Computed values

According to r²SCAN, MnFeCo₃ (space group Cm) has a formation energy from the elements of -0.12 eV/atom.

At the GGA-PBE level, Gd₃Mn₃Cl (space group P6̄m2) shows a formation energy from the elements of -0.41 eV/atom.